Calculated properties

DFT (r2SCAN) predicts that AlSiCN (space group P3m1, #156) (-3% (11-20) biaxial strain) has a lowest zone-centre optic mode frequency (negative when imaginary) of 255.9 cm^-1, an average κL at 300 K of 371.3 W/mK, an in-plane (⊥ c) lattice thermal conductivity at 300 K of 415.5 W/mK, a κL along the c axis at 300 K of 282.9 W/mK and a Tr(κL)/3 at 300 K with zero isotopic mass variance of 385.6 W/mK.
SevenNet-0 (machine-learned potential) predicts that BaMn2PAs (space group I4mm, #107) has a bulk modulus of 58 GPa.